First-principles data

borosilicate glass (BSG) with 4 B atoms per 15 Si atoms (Si$_{30}$B$_{8}$O$_{72}$ cell), one N2 molecule, at one cell's bottleneck, in a ring of 7 Si, 3 B and 10 O atoms, centred 2.42 Å from the nearest atom of the undisturbed glass, closest contact N to B 2.66 Å by r2SCAN+rVV10 (remark: not checked against measurements; the glass is a bond-switching model) -> permeation energy barrier ΔE$_{perm}$ (top of the easiest pathway through the glass, with the free gas as zero) 0.32 eV, energy barrier for diffusion along the easiest path through the glass (highest point minus lowest-energy site) 0.64 eV, permeation-barrier zero-point correction ΔE$_{ZPE}$ 0.04 eV
CH3CH2CH2C adsorbed on Al/Cu-terminated θ-CuAl2(101) by rev-vdW-DF2 -> adsorbate net charge from Bader charge analysis -1.56 e, ΔΦ (after minus before adsorption) at one adsorbate per 1.41 nm² -0.21 eV, top harmonic vibrational frequency of the adsorbed species 3001 cm^-1
SiH$_{4}$(a) → SiH$_{3}$(a) + H(a) on Si-terminated t-MoSi$_{2}$(112) predosed to a coverage of 16.9 F atoms/nm², 1.24 nm² cell by RPBE//rev-vdW-DF2 (remark: the layer has a lower arrangement that the search missed; the surface itself rearranges; the layer rearranges into a higher form than its reference, and a lower one may exist; may include a further rebuilding of the surface) -> transition-state energy referenced to the vapour-phase reactant 2.49 eV, ΔΔE_TS (covered − clean, each vs. gas phase) 1.79 eV
α-cristobalite SiO2(101) with 2.4 OSiMe3 and 2.4 OH per nm², etch step (*O)Si(CH3)3 + HF(g) + NH3(g) → *OH + NH3(g) + SiF(CH3)3(g) (HF breaking the last Si-O back bond, with NH3 as the proton's relay), 1.63 nm² cell by ωB97M-V//r2SCAN+rVV10 (remark: r2SCAN+rVV10 missed its lab check on barriers) -> E$_{a}$ from the adsorbed state 1.04 eV, transition-state energy relative to the separated reactants -0.31 eV, energy barrier of the back reaction from the adsorbed products 1.01 eV, max_(i<j) (E$_{j}$ − E$_{i}$) along the reaction path, including desorption 1.06 eV
wurtzite gallium nitride (P6$_{3}$mc), Si on the Ga site complexed with Mn on the Ga site, charge +1, Cs symmetry, local vibrational mode: the 2nd highest of 8 by r2SCAN (remark: may lie within the host's longitudinal optical band) -> harmonic wavenumber ν̃ 781 cm^-1, harmonic LVM frequency ω with ³⁰Si instead of ²⁸Si as the defect Si atom 775 cm^-1
RuSi (Pm-3m), Pd migration by the vacancy mechanism, on Si's site, paired with a vacancy of Si, rich limits set by the pure elements or spontaneous vacancies, ignoring other compounds by optB86b-vdW on r2SCAN geometries (remark: the same calculation in r2SCAN missed its lab check; may not be converged with the cell's size; diffusion in real samples may be far faster) -> diffusion activation energy at the equilibrium vacancy concentration under Ru-rich conditions 2.98 eV, diffusion activation energy at the equilibrium vacancy concentration under Si-rich conditions 3.58 eV
the gas-phase protolysis NbBr5 + CH3CH(CH3)OH → Nb(CH3CH(CH3)O)Br4 + HBr by PBE0-D3(BJ)//ωB97X-D3(BJ) (remark: the same calculation in ωB97M-V missed its lab check on transition metals' reaction enthalpies) -> ΔH$_{r}$(T = 298 K) -41.1 kJ/mol
Ni–Cl bond scission of NiCl* to Ni* + Cl* over the Al termination of Ni$_{2}$Al$_{3}$(10-11) by rev-vdW-DF2 (remark: this method missed its lab check) -> activation energy from the adsorbed reactant 0.33 eV
single Re atom adsorbed on W(110) precovered with a (2×1) half monolayer of O in threefold hollows, including any reaction with the surface by r2SCAN+rVV10 (remark: this method missed its lab check; it reacts with the surface, and a lower structure may well be missing) -> binding energy relative to the free atom (positive = bound) 4.75 eV
gas-phase dissociative ionization e⁻ + Zr(NMe2)3(SMe) → Zr(NMe2)2(SMe)⁺ + NMe2 + 2 e⁻ by ωB97M-V//ωB97X-D3(BJ) (remark: not checked against measurements) -> 0 K thermochemical threshold energy 9.40 eV
Al$_{5}$W (P6$_{3}$22), rearranged defect that started as C on the W site by RPBE + defect scattering theory (remark: not checked against measurements; only the initial slope, as a whole at.% may add far less; a host atom left its site as it relaxed) -> isotropic average of the dilute-limit defect resistivity per at.% 92.8 μΩ cm per at.%
rhombohedral lanthanum aluminate, Rh on the La site by DD-RSH-CAM (remark: a charge may not be stable; the carriers may be the host's own) -> maximum stable charge state 4 e
rutile SnO$_{2}$(110), hydroxylated with 4.7 terminal OH/nm² and 4.7 bridging OH/nm², reaction O-SnBr3* + H2O → O-SnBr2(OH)* + HBr (co-reactant's ligand exchange; following O-H* + SnBr4 → O-SnBr3* + HBr; the grafted Sn is bonded to one O and one OH of the surface), 1.29 nm² cell by r2SCAN+rVV10 (remark: sensitive to the slab's thickness) -> R(H-Br) in the transition-state geometry, new bond 1.58 angstrom, R(Sn-O) in the transition-state geometry, new bond 2.11 angstrom, TS bond length of the O–H bond that is cleaved 1.38 angstrom, TS bond length of the Sn–Br bond that is cleaved 3.51 angstrom, lower-bound estimate of the transition structure's imaginary frequency 147 cm^-1
pentatitanium trisilicide (P6$_{3}$/mcm), B at a vacancy trap on the Ti sublattice, the lowest of the inequivalent Ti sites, B next to 1 Si and 8 Ti, one Si atom moved from its own site to a site of Ti by r2SCAN -> Bader charge on B -1.78 e, B Bader volume 15.8 Å^3
uncovered Rh(111) surface, reaction WF5* → WF4* + F* (further dissociation; following WF6 → WF5* + F*; the grafted W is bonded to three Rh of the surface), 0.99 nm² cell by RPBE//r2SCAN+rVV10 (remark: not checked against measurements; its electronic state is in doubt; r2SCAN+rVV10's magnetism here may be an artefact) -> reaction energy (negative = exothermic) 0.08 eV
a Si dangling bond (backed by two Si and one O) with added Cl near the interface of SiO2 on Si(001), 1.3 Å into the Si from interface 1 by HISS (remark: one site in one model; the site was built around H, so may be tight; a lower structure may be missing; not checked against measurements) -> E$_{bind}$ of Cl (isolated-atom reference, positive = stable against loss of the atom), same charge 0 with and without the atom 4.34 eV, binding energy referenced to a single Cl atom in vacuum (p-type limit with E$_{F}$ at the Si VBM, positive for exothermic binding) 3.94 eV, binding energy E$_{b}$ with respect to a free Cl atom (E$_{F}$ at Si mid-gap, E$_{b}$ > 0 if bound) 4.34 eV, Cl binding energy with respect to the isolated atom, Fermi energy at the conduction-band edge of Si (positive if binding is favourable) 4.34 eV
gaseous NbF5(OH2), name: aquapentafluoroniobium by binary-encounter-Bethe (BEB) theory on G0W0 levels//ωB97X-D3(BJ) (remark: not checked against measurements) -> total ionisation cross section σ$_{ion}$ for 200 eV electrons 11.1 Å², total ionisation cross section σ$_{ion}$ for 500 eV electrons 7.37 Å², total ionisation cross section σ$_{ion}$ for 1000 eV electrons 4.69 Å²
the aqueous cleavage of the Mo-O bond of MoO2(OH)-OMoO2OH (a cluster model of MoO3) by acetic acid, 3 further explicit waters, etchant at 1 mol/L, a second alternative to the lowest path found, a path on which the metal first binds the new group by LC-ωPBE-D3(BJ)/SMD//B3LYP-D4 (remark: this method missed its lab check; the metal has fewer neighbors than in many solids, so may react far more easily than its film; the metal may hold too few waters; ωB97M-V's barriers on metals are below measured ones; forms with a further bridge, which can be much lower, were left out) -> largest free energy barrier at 25 °C measured from the reactants or any preceding minimum 56.0 kJ/mol
vacuum-separated HfO$_{2}$ (011) slab containing 8 cation planes and constructed from the non-centrosymmetric orthorhombic structure (space group Pca2_1), polar axis c, 1×2 cell, with 3 × (OH⁻ added on the positive face and H⁺ added on the negative face) per 74 Å² cell by one-shot HSE06 on r2SCAN+rVV10 orbitals and geometries (remark: not checked against measurements; it may have no barrier to the lower form; sensitive to the arrangement of H; only metastable; the k-mesh can miss a band edge) -> ionisation energy at the polarisation's negative face 7.24 eV, E$_{vac}$ − E$_{CBM}$ at the positive polar face 1.92 eV, electron affinity E$_{vac}$ − E$_{C}$ on the side with negative bound polarization charge 1.76 eV, theoretical band gap (counting any surface states) 5.48 eV
gaseous FeF(CO)4, name: tetracarbonylfluoroiron by binary-encounter-Bethe (BEB) theory on G0W0 levels//ωB97X-D3(BJ) (remark: not checked against measurements) -> Maxwellian electron-impact ionization rate coefficient at T$_{e}$ = 2 eV 3e-16 m³/s, Maxwellian electron-impact ionization rate coefficient at T$_{e}$ = 3 eV 2.3e-15 m³/s, Maxwellian electron-impact ionization rate coefficient at T$_{e}$ = 5 eV 1.5e-14 m³/s, Maxwellian electron-impact ionization rate coefficient at T$_{e}$ = 10 eV 9e-14 m³/s
gas-phase dissociative electron attachment e⁻ + SbMe2(OiPr) → SbMe(OiPr)⁻ + CH3 by PBE0-D3(BJ)//ωB97X-D3(BJ) (remark: not checked against measurements) -> 0 K thermochemical threshold energy 1.50 eV
wurtzite AlN (P63mc), Na on Al's site, charge +2, spin 1, about C3v symmetry, nucleus: Al with 4 N at 1.86 to 1.92 Å, 1.92 Å from the atom with the most spin, mean of 3 alike by HSE06 (remark: the ground state is unsure; may be spin-contaminated; the isotropic part lacks core polarization) -> aluminum-27 A-tensor principal value closest to zero -11.7 MHz, intermediate-magnitude principal value of the ²⁷Al hyperfine tensor -13.2 MHz, aluminum-27 A-tensor principal value with the largest magnitude -13.2 MHz
cobalt disilicide (Fm-3m), (111) cleavage with In replacing Si atoms at the fracture plane, fluorite-type structure, 2.05 In per nm² or 1 per 4 primitive cells of the plane, neutral cell, cut between atomic planes 1.53 Å apart, with Si outermost on both sides by r2SCAN -> cohesive stress at a rigid separation of 0.25 Å 23.6 GPa, cohesive stress at a rigid separation of 0.45 Å 26.6 GPa, cohesive stress at a rigid separation of 0.65 Å 24.5 GPa, cohesive stress at a rigid separation of 0.9 Å 19.6 GPa, cohesive stress at a rigid separation of 1.4 Å 8.46 GPa, cohesive stress at a rigid separation of 2.2 Å 2.21 GPa
amorphous multicomponent oxide with In, Ga and Zn cations in a mole ratio of 1:2:1, Zn atom (bonded to 4 O; 2.88 Å from the defect) at interstitial H (charge -1; as H on metal; nearest metals Zn at 1.6 Å, Zn at 1.8 Å, Zn at 2.9 Å, In at 3.3 Å and Ga at 3.5 Å) by r2SCAN (remark: such values missed their lab check; a learned potential made the glass; usually not the lowest form at this charge; includes a lasting rearrangement of the glass; the sign means little, as η is near 1) -> C_Q (e²qQ/h) of ⁶⁷Zn 20.6 MHz, EFG tensor asymmetry 0.96
amorphous In-Ga-O with In:Ga = 1:1, O vacancy holding one H (charge +1) by r2SCAN (remark: not checked against measurements; a learned potential made the glass; with the core hole its sign may differ; some sites aren't minima in HSE06; some sites include a lasting rearrangement of the glass) -> initial-state O 1s ΔBE scatter (1σ) among 24 sites, each averaged over O within 4 Å of the defect, relative to the same atoms without the defect 0.09 eV
Mo3Si (Pm-3n), He migration by the interstitial mechanism, at the highest saddle for diffusion in three dimensions, He next to 3 Mo and 1 Si by r2SCAN -> energy ħω of the lower of the two He modes transverse to the diffusion path (frozen lattice) 74 meV, vibrational quantum of He for the higher of two modes orthogonal to the reaction coordinate (rigid host) 90 meV
(0001) surface of β-Si$_{3}$N$_{4}$ covered with OH (6.0 nm⁻²) and NH (6.0 nm⁻²), reaction O-H* + InMe3 → O-InMe2* + CH4 (first ligand exchange), 1.50 nm² cell by r2SCAN+rVV10 -> ZPE correction to the activation energy relative to the adsorbed state -0.12 eV, change in zero-point energy from the separated reactants to the transition state -0.07 eV, ZPE contribution to the adsorption energy of the intact reactant 0.04 eV, ΔZPE (separated reactants → separated products) 0.03 eV
metathesis reaction Al(CH$_{3}$)$_{2}$Cl + BBr$_{3}$ → Al(CH$_{3}$)BrCl + BBr$_{2}$CH$_{3}$ in the gas phase by ωB97M-V//ωB97X-D3(BJ) -> ratio of the Eckart tunneling-corrected to the uncorrected rate constant for the highest TS at 100 °C 1.1, ratio of the Eckart tunneling-corrected to the uncorrected rate constant for the highest TS at 200 °C 1, ratio of the Eckart tunneling-corrected to the uncorrected rate constant for the highest TS at 300 °C 1, ratio of the Eckart tunneling-corrected to the uncorrected rate constant for the highest TS at 400 °C 1
tungsten carbide (P-6m2), diffusion of interstitial Ar, at rest Ar takes a site of C and pushes that atom out, in the fastest direction, nearly isotropic by r2SCAN+rVV10 + harmonic transition-state theory on rescaled r2SCAN geometries and vibrations (remark: not checked against measurements; the small cell strains the interstitial, raising its energy; the small cell strains the saddle, raising its energy; most of the impurity would be trapped at vacancies, so a measured diffusivity would be lower) -> log10 diffusivity (m²/s, T = 100 °C) -47.0, log10 diffusivity (m²/s, T = 400 °C) -29.1, log10 diffusivity (m²/s, T = 800 °C) -20.8, activation energy for diffusion from the Arrhenius slope at 400 °C 2.97 eV, log₁₀[D₀/(m² s⁻¹)] at 400 °C -6.9
bixbyite Y$_{2}$O$_{3}$(111) with a bridging hydroxyl coverage of 3.1 OH/nm², reaction O-H* + AlMe3 → O-AlMe2* + CH4 (first ligand exchange), 1.94 nm² cell by r2SCAN+rVV10 (remark: not checked against measurements) -> adsorption energy before reaction, E(adsorbed) − E(separated) -2.79 eV, reaction energy from separated reactants to separated products -2.05 eV, E$_{rxn}$ at the most stable site found (separated products vs. separated reactants) -2.76 eV, energy of reaction from isolated reactants to adsorbed products, before any product desorbs -2.24 eV, product desorption energy 0.19 eV
amorphous Ga-Zn-O with Ga:Zn = 5:1, O atom (bonded to 1 Ga and 2 Zn at 1.82 to 1.91 Å), defect-free, quenched sample 5 by r2SCAN with semicore states (remark: such values missed their lab check; a learned potential made the glass) -> C_Q(¹⁷O) 5.01 MHz
ordered Hf$_{0.5}$Zr$_{0.5}$O$_{2}$ (Pc), Sc on the Hf site complexed with C on the O site, polar orthorhombic phase, Hf and Zr in alternate (001) planes, charge +2, spin 1/2, on the O site with 1 Hf and 2 Zr at a mean 2.11 Å, about C1 symmetry, nucleus: O with 2 Zr at 2.12 to 2.26 Å, 1 Sc at 2.15 Å and 1 Hf at 2.20 Å, 2.68 Å from the atom with the most spin by DD-PBE0 on HSE06 geometries -> ¹⁷O Fermi contact term -9.42 MHz, ¹⁷O anisotropic HFCC A$_{aniso}$ (A∥ = A$_{iso}$ + 2A_aniso) -2.39 MHz, ¹⁷O quadrupolar coupling constant C$_{Q}$ -1.36 MHz, site spin magnetisation (Voronoi-cell integration) 0.017 electrons